{"compound": "LiPS", "space_group": "P2₁/m", "method": "r2SCAN+rVV10", "E_form [eV atom⁻¹]": -0.78}
{"compound": "Cs₂SnCl₄Br₂", "space_group": "I4/mmm", "method": "PBEsol", "total (electronic + ionic) dielectric constant": 6.6}